Simulation summary

When a N-for-O substitution in alpha-V₂O₅ (Wyckoff 4e, fractional coordinates (0.25, 0.1, 0.49), defect formation energy minimized over allowed chemical potentials) is calculated with r2SCAN+rVV10 with HSE06 band edges, the E_form at the VBM (q = +2) is 0.01 eV. When triclinic RbHg₂TcBr₈ in P-1 is calculated with r2SCAN+rVV10, the Hg-site Vzz is -19.3 ×10²¹ V/m² and the Hg quadrupolar asymmetry parameter ηQ is 0.82. We ran DFT (r2SCAN) on 197Au Mössbauer spectroscopy of tetragonal Pd₃Au₄Bi in I4/mmm and found that its Au quadrupole splitting is -0.58 mm/s, its Au-site Vzz is -5.11 ×10²¹ V/m² and its Au quadrupolar asymmetry parameter ηQ is 0.67. We ran hybrid DFT (HSE06) on a Sc vacancy in monoclinic YSc₅N₆ in C2/m (4g (0, 0.33, 0)) and found that its (3-/3+) transition level above the valence band is 0.31 eV and its (3-/3+) transition level below the conduction band is 0.65 eV.